At the BEEF-vdW, on RPBE's structures level, the (103) surface of NdNi2Ge2 (space group I4/mmm) (slab: large) shows a H adsorption energy (BEEF-vdW) of 0.08 eV, a S adsorption energy (BEEF-vdW) of -1.63 eV and a BEEF-vdW adsorption energy difference (H minus S) of 1.70 eV.

According to BEEF-vdW, on RPBE's structures, the B20 AlPt(100) surface has a H adsorption energy (BEEF-vdW) of 0.01 eV, an E_ads of CO (BEEF-vdW) of -1.04 eV and a BEEF-vdW adsorption energy difference E_ads(H) − E_ads(CO) of 1.04 eV.